Calculated properties

## HfNiGe (space group No. 129)
MACE-MPA-0 (machine-learned potential) results
volume: 15.8 Å³ per atom

## AsTe (space group Fm-3m), +2.4% shear strain between [001] and [110]
SCAN results
density of states within about 0.2 eV of the Fermi level: 0.482 states/eV per atom
mean Fermi velocity: 16.23 10⁵ m/s

## Sr3PbCu2O6 (space group P1), Cm order
HSE06 results
remark: doubtful: this method may have relaxed the cell to another structure than the given one
calculated band gap: 0.75 eV

## HfSSe (space group No. 12)
B1WC results
calculated smallest direct gap: 1.567 eV

## CaCrO2 (space group No. 123), on the lattice of CaCuO2
PBEsol results
net moment: 0.66 μB per atom

## wolframite-type scandium tantalate
SCAN results
hole mass (harmonic mean over directions): 3.138 m_e

## MgZn5Se2Te4 (space group No. 156)
GLLB-SC results
calculated band gap: 1.39 eV

## KAlSe2 (space group I-42d)
MN15 results
calculated band gap: 4.94 eV

## Ba2TeSe2 (space group I4/mmm)
r²SCAN results
onset of strong absorption (10 per μm): 2.328 eV
reflectance at 589 nm: 29.54 %
refractive index at 589 nm: 3.374
extinction coefficient at 589 nm: 0.149
refractive index at 193 nm: 1.820
extinction coefficient at 193 nm: 1.582

## CrVTiN3 (space group No. 156)
WC results
remark: not the ground state
density of states within about 0.2 eV of the Fermi level: 0.496 states/eV per atom
spin polarisation near the Fermi level: -3.77 %
largest spin moment on one atom: 1.988 μB

## Ba2MnNbO6 (space group Fm-3m), no spin
HSE06 results
calculated band gap: 0.00 eV

## CdZn3S3Se (space group No. 156)
Stillinger-Weber (force field) results
bulk modulus: 82 GPa